IrTl2BiO8 (Cmmm) was studied in AM05 (remark: doubtful: it includes the strain energy of another functional's geometry), where its E_form equals -0.67 eV/atom.